First-principles data

hybrid DFT (HSE06) gives a neutral vacant S site (next to 2 Ti and 1 Zr) in a sheet of S6TiZr2 (27-atom cell) (remark: doubtful: a hybrid seldom loses a moment, so this one has probably kept a false state from its start) a computed widest gap near the Fermi level of 0.863 eV, a net spin moment of the cell of 0.000 μB and a largest spin moment on one atom of 0.590 μB.
DFT (PBEsol) predicts that Cr5MoV (space group P2_1/m) has a volume of 12.0 Å³ per atom.
r²SCAN+SOC gives the (001) surface of Pb8Te (space group I4/mmm) (5.0 Å film) a work function of 3.78 eV.
DFT (PBEsol) gives AlCu4Ni2 (space group R3m) a density of states within about 0.4 eV of the Fermi level of 0.719 states/eV per atom, a spin polarisation near the Fermi level of -10.66 % and a largest spin moment on one atom of 0.225 μB.
hybrid DFT (HSE06) gives Zr incorporated on the Mo sublattice in alpha-molybdenum diboride (1 in 18) a substitution energy of -2.41 eV.
DFT (PBEsol) gives a (10-10)-oriented surface of CaGe3V (space group P6_3/mmc) (21.3 Å film) a density of states within about 0.2 eV of the Fermi level of 0.357 states/eV per atom.
hybrid DFT (HSE06) gives strontium yttrium oxide (space group Fd-3m) a bulk modulus of 117 GPa.
optB86b-vdW gives a sheet of ZrSeTe (space group P63mc) (5 layers) a work function of 5.05 eV.
DFT (PBEsol) predicts that AgPd5 (space group P4/mmm) has a density of states within about 0.2 eV of the Fermi level of 1.707 states/eV per atom.
DFT (r2SCAN) predicts that Bi3Pd12Pt (space group P4/mmm) has a lattice constant a of 4.050 Å and a lattice constant c of 16.25 Å.
PET-OMat-S (machine-learned potential) gives V substituting for Mo in NbMoGe4 (space group C2/m) (1 in 6) a substitution energy of 0.10 eV.
hybrid DFT (HSE06) gives Zr3NbCu2 (space group P4/mmm) a density of states within about 0.2 eV of the Fermi level of 1.035 states/eV per atom.